DFT results

Zn5S3Se2 (R3m) by PBEsol → cell length a 3.865 Å, unit-cell edge length c 47.49 Å, theoretical density 4.711 g/cm3, mean nearest-neighbour (NN) spacing 2.350 Å, closest atom–atom distance 2.315 Å
ordered Hf$_{0.75}$Zr$_{0.25}$O$_{2}$ (Amm2), neutral vacancy on the oxygen sublattice (site 5 of 6), 24-atom cell, from the pure elements by SevenNet-l3i5 (machine-learned potential) → defect formation enthalpy ΔH$_{f}$ 6.33 eV